Computed values

Calculations on an ordered alloy with Sc substituting for 1 of 4 Al atoms in AlN (P6₃mc) (wurtzite, charge-neutral Al₃ScN₄ supercell, space group P3m1, Sc occupying entire (0001) planes, uniaxial tension along [0001], other stress components relaxed) with DFT-r2SCAN yield a distance between the Sc-N neighbours that the load stretches most (at 0% tensile strain) of 2.157 Å, a distance between the Sc-N neighbours that the load stretches most (at 1% tensile strain) of 2.167 Å, a distance between the Sc-N neighbours that the load stretches most (at 2.5% tensile strain) of 2.185 Å, a distance between the Sc-N neighbours that the load stretches most (at 5% tensile strain) of 2.223 Å, a distance between the Sc-N neighbours that the load stretches most (at 7.5% tensile strain) of 2.271 Å and a distance between the Sc-N neighbours that the load stretches most (at 10% tensile strain) of 2.335 Å.